Calculated properties

Ag1 Ca1 Cd1 In1 [No. 216] by hybrid DFT (HSE06) -> average DOS within approximately ±0.2 eV of the Fermi level 0.254 states/eV per atom, average Fermi velocity 10.79 10⁵ m/s, Hill-averaged shear modulus GH 18.34 GPa, modulus of elasticity (Hill average) 48.91 GPa, stiffness matrix element C11 59.75 GPa, stiffness matrix element C12 43.56 GPa
NaAgAl2S4 [I-4], -2% biaxial strain in the (001) plane by N12 -> strain energy per atom 2.837 meV/atom, mean in-plane stress σ∥ (positive = tensile) -1.009 GPa
Cr1 Ni5 [No. 189] by HISS -> total magnetic moment per atom 1.36 μB per atom
Al4PAs2Sb [P-42m], +1.2% uniaxial strain along [110] by DSH -> computed VBM–CBM gap 1.24 eV
In1 O2 Y1 [No. 166] by SevenNet-l3i5 (machine-learned potential) -> atomic volume 17.2 Å³/atom
In3AlAs2Bi2 [P3m1] by DFT (r2SCAN) -> E_form -0.18 eV per atom
La1 Nb1 O6 Sr2 [No. 12], fixed Ba₂LaNbO₆ cell by DFT (r2SCAN) (remark: without LO-TO splitting) -> top zone-centre optical mode 709 cm⁻¹
Cu1 In1 O1 S1 [No. 166] by MACE-MPA-0 (machine-learned potential) -> atomic volume 15.1 Å³/atom
Y3TaSe7 [Cmcm] by MACE-MPA-0 (machine-learned potential) -> bulk modulus 52 GPa
Cu2 Mg1 Sn2 [No. 12] by r2SCAN+SOC -> computed VBM–CBM gap 0.00 eV
Cd1 Ru2 V1 [No. 225], under 10 GPa by DFT (r2SCAN) (remark: without LO-TO splitting) -> top zone-centre optical mode 243 cm⁻¹
Co1 V2 [No. 140] by DFT (r2SCAN) -> atomic volume 12.4 Å³/atom